DFT (r2SCAN) predicts that Ba2AgZn4Al3 (P-4m2) has an E_f of -0.23 eV/atom. DFT (r2SCAN) gives SrMnOS (Pnma, No. 62) a S-site Vzz of -2.92 ×10²¹ V/m², a ηQ(S) of 0.78, a magnitude of e²qQ/h at the S site of 4.90 MHz and a highest S NQR frequency of 2.69 MHz. r2SCAN+rVV10 gives KLaTeSe (R3m, No. 160) a calculated minimum vertical band gap in the presence of SOC of 2.38 eV. DFT (r2SCAN) gives Mg3Ir (P63/mmc, No. 194) an E_f of -0.33 eV/atom.